Simulation summary

We ran PBEsol on CoSi [Immm] and found that its density of states within about 0.2 eV of the Fermi level is 0.567 states/eV per atom and its mean Fermi velocity is 2.872 10⁵ m/s. When MoRu [P4/nmm] is calculated with HSE06, the density of states within about 0.2 eV of the Fermi level is 0.703 states/eV per atom and the mean Fermi velocity is 4.530 10⁵ m/s. We ran r²SCAN on CuSn<sub>2</sub> [Pnnm] and found that its density of states within about 0.2 eV of the Fermi level is 0.357 states/eV per atom. We ran AM05 on PdNi<sub>2</sub>Ge<sub>4</sub> [R-3m] (under biaxial strain of +4.5% in the (0001) plane, other dimensions fixed) and found that its density of states within about 0.2 eV of the Fermi level is 0.390 states/eV per atom. When TaMoN [P4/nmm] is calculated with optB86b-vdW, the density of states within about 0.2 eV of the Fermi level is 0.260 states/eV per atom. We ran WC on Ti<sub>2</sub>AuZn [I4/mmm] and found that its density of states within about 0.2 eV of the Fermi level is 1.112 states/eV per atom and its mean Fermi velocity is 3.853 10⁵ m/s. When In<sub>2</sub>AlP<sub>2</sub>As [P-3m1] (at the lattice parameters of In<sub>2</sub>AlP<sub>2</sub>Sb) is calculated with HSE06, the density of states within about 0.2 eV of the Fermi level is 0.320 states/eV per atom. We ran PBEsol on ordered SrMgSi<sub>0.5</sub>Ge<sub>0.5</sub> [P4mm] and found that its density of states within about 0.2 eV of the Fermi level is 0.106 states/eV per atom. We ran r²SCAN on Zr<sub>2</sub>NbRuN<sub>4</sub> [Pmm2] and found that its density of states within about 0.2 eV of the Fermi level is 0.586 states/eV per atom. When ZrTaAl<sub>4</sub> [F-43m] is calculated with PBEsol, the density of states within about 0.2 eV of the Fermi level is 0.437 states/eV per atom, the shear modulus (Hill average) is 94.50 GPa, the Young's modulus (Hill average) is 230.4 GPa, the elastic constant C11 is 276.5 GPa, the elastic constant C12 is 66.90 GPa and the elastic constant C44 is 88.21 GPa. When ScNiSi [P-62m] is calculated with LDA, the density of states within about 0.2 eV of the Fermi level is 0.382 states/eV per atom. When Zr<sub>2</sub>MoN [Immm] is calculated with optB88-vdW, the density of states within about 0.2 eV of the Fermi level is 0.735 states/eV per atom and the mean Fermi velocity is 3.086 10⁵ m/s. We ran r²SCAN on In3BNSb3 [R3m] and found that its density of states within about 0.2 eV of the Fermi level is 0.244 states/eV per atom. When Ti<sub>2</sub>Mo<sub>3</sub>WC<sub>3</sub> [P3m1] is calculated with SOGGA, the density of states within about 0.2 eV of the Fermi level is 0.501 states/eV per atom. When Zr<sub>3</sub>ZnN [Pm-3m] (at the lattice parameters of Ti<sub>3</sub>ZnN) is calculated with HISS+SOC, the density of states within about 0.2 eV of the Fermi level is 0.260 states/eV per atom. When TiRuRhGe [F-43m] (at the lattice parameters of MnRuRhGe) is calculated with vdW-DF2, the density of states within about 0.2 eV of the Fermi level is 1.377 states/eV per atom and the mean Fermi velocity is 1.592 10⁵ m/s.